Calculated properties

| Compound | Case | Theory | Remark | Minimum pseudocubic lattice parameter [Å] | Intermediate pseudocubic lattice constant [Å] | Longest pseudocubic lattice parameter [Å] |
|---|---|---|---|---|---|---|
| monoclinic ZrO2 (P21/c) alloyed with Ti at 6.25% of the metal sites | in-plane lattice fixed to the polar phase's (001) plane at -2% biaxial strain, most stable orientation of this phase, one Zr30Ti2O64 special quasirandom structure | r2SCAN | not checked against measurements | 4.951 | 5.182 | 5.373 |
| non-polar orthorhombic (Pbcn) HfO2 with Ce on 6.25% of the cation sites, with the dopants filling adjacent cation planes in turn, normal to the polar phase's c axis | stress-free, Hf30Ce2O64 cell | r2SCAN | - | 4.944 | 5.240 | 5.737 |
| monoclinic (P21/c) ZrO2 with Sc on 3.12% of the cation sites and F on 1.56% of the anion sites | stress-free, one quasi-random Zr31ScO63F cell | LDA | not checked against measurements | 5.087 | 5.176 | 5.243 |
| antipolar orthorhombic (Pbca) Hf0.5Zr0.5O2 where W fills 12.5% and charge-compensating vacancies fill 6.25% of the cation sites | 0 GPa, Zr14Hf12W4O64 quasirandom supercell, single configuration | r²SCAN+rVV10 | not checked against measurements | 4.984 | 5.045 | 5.231 |
| Ni-doped, O-deficient tetragonal Hf0.5Zr0.5O2 (P42/nmc) with Ni on 9.38% of cation sites and compensating vacancies on 4.69% of O sites | 0 GPa, Zr15Hf14Ni3O61 quasirandom supercell, single configuration | LDA | not checked against measurements; the tetragonal cell is distorted, and is tetragonal only on average | 4.999 | 5.006 | 5.059 |
| yttrium-doped ZrO2, antipolar orthorhombic phase (Pbca), 6.25% of cation sites doped, 1.56% of oxygen sites vacant as compensation | in-plane lattice fixed to the polar phase's (111) plane at +1% biaxial strain, most stable orientation of this phase, one Zr30Y2O63 special quasirandom structure | r2SCAN | not checked against measurements | 5.090 | 5.147 | 5.300 |
| La-doped m-Hf0.5Zr0.5O2 (P21/c), 12.5 cat% La, with 3.12% compensating O vacancies | in-plane lattice fixed to the polar phase's (001) plane at -2% biaxial strain, most stable orientation of this phase, one Hf14Zr14La4O62 special quasirandom structure | r2SCAN | not checked against measurements | 5.023 | 5.202 | 5.457 |
| yttrium-doped Hf0.5Zr0.5O2, antipolar orthorhombic phase (Pbca), 6.25% of cation sites doped, 1.56% of oxygen sites vacant as compensation | 0 GPa, Hf15Zr15Y2O63 quasirandom supercell, single configuration | PBEsol | - | 5.023 | 5.086 | 5.245 |
| monoclinic HfO2 (P21/c) alloyed with Al and Nb at 12.5% and 12.5% of the metal sites, respectively | 0 GPa, Hf24Al4Nb4O64 quasirandom supercell, single configuration | HSE06 | not checked against measurements | 5.059 | 5.070 | 5.298 |
| o-HfO2 (Pca2₁, polar) with 1.56% of O sites vacant and uncompensated | epitaxially constrained to the polar phase's +2% biaxially strained (111) plane, in its own most stable orientation, Hf32O63 cell | LDA | not checked against measurements | 5.019 | 5.022 | 5.225 |
| non-polar orthorhombic (Pbcn) HfO2 with Zr on 25% of the cation sites, with the dopants filling adjacent cation planes in turn, normal to the polar phase's b axis | no external stress, supercell composition Hf24Zr8O64 | r2SCAN | - | 4.924 | 5.226 | 5.738 |
| tetragonal polymorph of ZrO2 (P42/nmc) with 9.38% of its cation sites taken by Y and 9.38% by V | 0 GPa, Zr26Y3V3O64 quasirandom supercell, single configuration | HSE06 | not checked against measurements | 5.094 | 5.121 | 5.207 |